r2SCAN+rVV10 run on trigonal S2Zr (space group P-3m1, no. 164), 1T polytype, in shear on (0001) along [2-1-10], other stresses relaxed (remark: the indices depend on the axes' setting, which may be turned 180° about c from the usual one) finished: gap between the layers (at 0% shear strain) = 2.973 Å, gap between the layers (at 1.4% shear strain) = 2.975 Å, gap between the layers (at 3.5% shear strain) = 2.989 Å, gap between the layers (at 5.2% shear strain) = 3.004 Å, gap between the layers (at 6.1% shear strain) = 3.014 Å, gap between the layers (at 7% shear strain) = 3.025 Å
r2SCAN+rVV10 run on hexagonal C (space group P63/mmc, no. 194), graphitic structure, in shear on (10-10) along [-12-10], other stresses relaxed finished: gap between the layers (at 0% shear strain) = 3.333 Å